Calculated properties

| Compound | Symmetry | Case | Functional | Remark | Magnetic moment [μ_B/atom] |
|---|---|---|---|---|---|
| V2TaHfO6 | #146 | - | DFT-PBEsol | - | 0.10 |
| Cu3CrLa2P4 | #115 | in the unit cell of La2CrIr3P4 | LDA+SOC | - | 0.39 |
| Co2Mn2Y | #139 | - | DFT (r2SCAN) | not the ground state | 1.23 |
| CrPd4Au3 | I4/mmm | spins ferromagnetic | DFT (LDA) | - | 0.43 |
| Ba2UCoO6 | Fm-3m | - | hybrid DFT (HSE06) | - | 0.30 |
| Al4CuMn3 | #47 | ε_biax = -2.4% in the (001) plane | DFT (r2SCAN) | - | 0.88 |
| Cu3Mn3Se8 | #166 | 120-degree spin ordering | DFT-PBEsol | - | 0.00 |
| ZnMn3C2 | #194 | ferromagnetic | AM05 | - | 0.86 |